First-principles data

Formula  Space group  System  Functional  Remark  Result
monoclinic ZrO2  -  N_O–F_O complex, charge -1, spin 1/2, on the O site with 4 Zr at a mean 2.21 Å and the O site with 3 Zr at a mean 2.09 Å, about C1 symmetry, nucleus: F with 3 Zr at 2.18 to 2.31 Å, part of the defect, 2.18 Å from the atom with the most spin  HSE06 hybrid DFT  in a test radical the isotropic part was over 25% off the all-electron value  Fermi contact hyperfine constant for ¹⁹F 10.0 MHz; ¹⁹F dipolar hyperfine coupling T (A∥ = A_iso + 2T) 7.12 MHz
(0001)-oriented 4H-SiC with a single OH attached to every outermost silicon atom  -  N atom (bonded to 2 C and Zr; accepting an H bond from O; one of 4 alike) of intact adsorbed Zr(NMe2)4, coverage 1.02 per nm²  r²SCAN on r²SCAN+rVV10 geometries  an idealized termination; at best metastable, as a reacted form is lower  atoms-in-molecules (AIM) charge on N in the ground state -1.27 e; Bader charge on core-ionised N, counting the hole's positive charge -1.20 e; ΔN_Bader of the adsorbate (core-hole state minus ground state, overestimates charge transfer) 0.13; spread of the N 1s initial-state shifts across like atoms (highest minus lowest) 0.44 eV
hexagonal La2O3  P-3m1  Si on La's site, charge 0, spin 1/2, about Cs symmetry, nucleus: La with 7 O at 2.35 to 2.74 Å, 8.64 Å from the atom with the most spin  HSE06 hybrid DFT  hardly checked against measurements for such a metal; this charge is never the stable one; probably depends on the cell's size; the orbital term is left out, and may be large; the isotropic part lacks core polarization  ¹³⁹La isotropic hyperfine coupling constant 12.5 MHz; anisotropic ¹³⁹La hyperfine coupling constant b (A∥ = a + 2b) -0.25 MHz
SiO2(101) (α-cristobalite, 4.9 single silanols/nm²)  -  band of the O-H stretch of OH bonded to Si (mixed with the O-H stretch of weakly hydrogen-bonded OH bonded to Si; one mode per cell) at the reacting site after the step O-SiMe3* + AlMe3 → O-AlMe2* + SiMe4 (earlier: SiMe3(NMe2) binds at O-H and loses NMe2 as HNMe2), 1.6 nm² cell  GGA-PBEsol  not checked against measurements; the product may have lower forms  absolute IR intensity A per cell (E-field perpendicular to the surface) 100 km/mol
a-SiO2 on monolayer MoS2  -  Si atom (bonded to 4 O at 1.58 to 1.80 Å; 2.7 Å from the defect's centre; 3.8 Å into the amorphous SiO2 from the interface) at an O vacancy (charge +2; 1.8 Å into the amorphous SiO2 from the interface) in a stack  r²SCAN ΔSCF on HSE06+D3(BJ) geometries  atoms' shifts narrowly missed their lab check; one small model of the interface; includes a wider rearrangement of the stack; the frozen core made Si's shifts 12% too large in test molecules  Si 2p binding energy shift relative to the average inside the defect-free amorphous SiO2 2.09 eV
amorphous InGaZnO4 (cooled at 3 K/ps)  -  Zn atom (bonded to 4 O at 1.91 to 2.00 Å), defect-free, quenched sample 6  HSE06 on r²SCAN geometries  such values missed their lab check; a learned potential made the glass  ⁶⁷Zn quadrupolar coupling constant C_Q -17.4 MHz
intermediate 2 for water attack cleaving the Si–O bond of SiF3–OSi(OH)3, a cluster model of SiO2, in aqueous solution  -  1 further explicit water, in pure water, associative path; at this point: adduct  ωB97M-V/SMD//B3LYP-D4  -  bond order (Wiberg) of the Si–O linkage to the departing fragment 0.66; intrinsic atomic orbital partial charge on the central silicon atom 2.02 e; IAO charge q(O) of the leaving atom -1.03 e
ordered In0.25Al0.75As  No. 215  Pt_i, an ordered alloy  HSE06 hybrid DFT  a lower state may be missing; this method missed its lab check on levels  E_ZPL (electron capture, initial charge +1) 1.74 eV; Franck–Condon shift for electron capture at charge +1 0.42 eV; average phonon energy for electron capture in charge state +1 23 meV; S (Huang–Rhys, lower bound) for e⁻ capture at q = +1 18.4; classical activation energy for non-radiative electron capture by a centre of charge +1 1.04 eV; PL band maximum ħω_max for radiative capture of a CBM electron in charge state +1 1.32 eV
β-Si3N4 (0001) surface without adsorbates  -  surface N atom (bonded to 3 Si, and to Si of the adsorbate; level with the adsorbate-free surface's top heavy atom) beside intact adsorbed SiMe2(NMe2)2, coverage 0.67 per nm²  r²SCAN on r²SCAN+rVV10 geometries  the surface is metastable, as it has a lower form; at best metastable, as a reacted form is lower  atoms-in-molecules (AIM) charge on N in the ground state -2.32 e; Bader charge on core-ionised N, counting the hole's positive charge -1.77 e
the reaction Si2H6* → 2 SiH3* on Si-terminated tetragonal MoSi2(112) precovered with 5.6 I per nm²  -  1.24 nm² cell  RPBE//rev-vdW-DF2  the surface itself rearranges; the barrier may be far too high, as the path may not begin at the reactant's lowest pose; the layer rearranges into a higher form than its reference, and a lower one may exist; the search may have missed a lower arrangement of the layer; the reactant is unbound in this method, so this means little  forward barrier Ea,fwd, referenced to the adsorbed reactant 2.86 eV
H adsorbed at the Si termination of PtSi(011) (b < a < c axis convention) in the presence of 2.5 pre-adsorbed H per nm²  -  1.58 nm² cell  rev-vdW-DF2  -  adsorbate net charge from Bader charge analysis -0.61 e; adsorption-induced work function change -0.01 eV; highest-frequency harmonic mode of the adsorbate 2087 cm-1
cubic InP  No. 216  Si_In–P_In complex, charge +2, spin 1/2, about Cs symmetry, nucleus: P with 1 P at 2.25 Å and 3 In at 2.63 to 2.66 Å, 4.29 Å from the atom with the most spin  r²SCAN on HSE06 geometries  the isotropic part lacks core polarization  isotropic ³¹P hyperfine coupling constant 89.4 MHz; ³¹P dipolar HFC A_dip (A∥ = A_iso + 2A_dip) 23.6 MHz
a-GaZnO (Ga:Zn = 5:1)  -  Ga atom (bonded to 4 O at 1.83 to 1.90 Å) (the lower in coupling of 2 such), defect-free, quenched sample 3  r2SCAN meta-GGA  such values missed their lab check; a learned potential made the glass  nuclear quadrupole coupling constant C_Q of ⁷¹Ga 12.5 MHz; asymmetry ηQ of the quadrupole coupling tensor 0.64
substitutional P (on Si) at the (101) twin interface in Strukturbericht C54 TiSi2  -  1.24 solute atoms per nm², with a the shortest axis and c the longest  r2SCAN meta-GGA  not checked against measurements; the solute's site lies off the boundary plane  ΔE_seg, most stable site, referenced to the like site in bulk TiSi2 (negative for binding) 0.10 eV
Ta  Im-3m  Rh migration by the vacancy mechanism, on Ta's site, paired with a vacancy of Ta  PBEsol on r²SCAN geometries  the same calculation in r2SCAN missed its lab check on differences between solutes  Ea for diffusion, equilibrium cv 4.71 eV; activation energy of diffusion at a fixed vacancy concentration 1.43 eV
the gas-phase reaction Ta(CF3)F4 → Ta(CF3)F3 + F  -  -  a collision-limit estimate on ωB97M(2)//PBE0-D3(BJ)  not checked against measurements  log10 k∞ (s⁻¹), upper bound, 200 °C -46.1; log10 k∞ (s⁻¹), upper bound, 300 °C -35.1; log10 k∞ (s⁻¹), upper bound, 400 °C -27.4